Mg5SeTe4 (R3m, No. 160)
functional: MACE-MPA-0 (machine-learned potential)
bulk modulus: 39 GPa

W2NbMoGe2Si6 (Pm), -2% biaxial strain in the (001) plane
functional: PET-MAD-S 1.6 (machine-learned potential)
energy relative to the unstrained cell: 14.47 meV/atom
mean in-plane stress, positive in tension: -8.767 GPa

SiO2 (I41/amd), at 9 GPa
functional: PBEsol
density: 3.985 g/cm³
mean distance to the nearest neighbour: 1.754 Å
shortest distance from Si to another atom: 1.754 Å
experiment: SiO2 (amorphous, fused quartz glass) at ambient pressure: density 2.2 g/cm³ (293 K)

GeSi6C7 (R3m, No. 160), uniaxial strain ∥ [11-20]: +1%
functional: PBE
calculated smallest direct gap: 3.081 eV

Bi2Sb2Se3Te3 (Cm, No. 8)
functional: PBE+D3(BJ)
shortest distance from Bi to its first shell of neighbours: 2.904 Å
longest distance from Bi to its first shell of neighbours: 3.197 Å

InScYN3 (Cmmm, No. 65)
functional: SevenNet-0+D3(BJ) (machine-learned potential)
transverse speed of sound in a polycrystal: 3.814 km/s
elastic Debye temperature: 539.5 K

ZrSSe (P3m1, No. 156)
functional: HSE06@PBE
calculated smallest direct gap: 2.274 eV

Ni3Ge2 (P-6m2)
functional: PBEsol
lattice constant a: 3.874 Å
lattice constant c: 4.872 Å
density: 8.427 g/cm³
mean distance to the nearest neighbour: 2.338 Å